Simulation summary

At the the Bethe-Salpeter equation for an X-ray absorption spectrum (on r2SCAN's bands) level, 3C-SiC [F-43m, No. 216] shows a BSE-calculated cross-section σ at the first peak of the carbon K-edge NEXAFS spectrum of 2.30 Mb.